Calculations on the reaction B-N + HCl → B-Cl + H-N of one molecule with one B-N bond in threefold-coordinated (sp²) amorphous BN (for one representative 1.44 Å B–N bond, attacked B coordinated by 3 N, leaving N by 3 B, at 110° and 119° to the breaking bond) with r2SCAN+rVV10 (remark: the glass is a bond-switching model) yield a calculated band gap E_g at Γ of the pristine host (no molecule present) of 2.40 eV, a calculated zone-centre energy gap of the cell before the neighbouring molecule reacts of 2.41 eV and a calculated HOMO–LUMO gap of the product cell at Γ of 2.40 eV.